DFT results

* Al2 As1 Bi1 (I-42d): r²SCAN+rVV10 κph,a (300 K, r2SCAN BTE) 20.35 W/m-K, lattice thermal conductivity along the b axis at room temperature (BTE, r2SCAN) 20.35 W/m-K, c-axis phonon thermal conductivity κph at room temperature (Boltzmann transport equation, r²SCAN meta-GGA) 17.18 W/m-K, phonon MFP at 50% of cumulative κL at room temperature from the Boltzmann transport equation with r2SCAN 350.9 nm, κL (avg., isotopically pure, 300 K, r2SCAN-BTE) 19.30 W/m-K, proportion of heat-carrying phonon scattering due to four-phonon interactions in an r2SCAN BTE calculation at room temperature 10.7 %
* K1 Na1 O3 Ti1 (C2/c): r²SCAN+rVV10 κph,a (300 K, r2SCAN BTE) 3.62 W/m-K, lattice thermal conductivity along the b axis at room temperature (BTE, r2SCAN) 3.28 W/m-K, c-axis phonon thermal conductivity κph at room temperature (Boltzmann transport equation, r²SCAN meta-GGA) 6.55 W/m-K, phonon MFP at 50% of cumulative κL at room temperature from the Boltzmann transport equation with r2SCAN 14.1 nm, κL (avg., isotopically pure, 300 K, r2SCAN-BTE) 4.44 W/m-K, proportion of heat-carrying phonon scattering due to four-phonon interactions in an r2SCAN BTE calculation at room temperature 13.0 %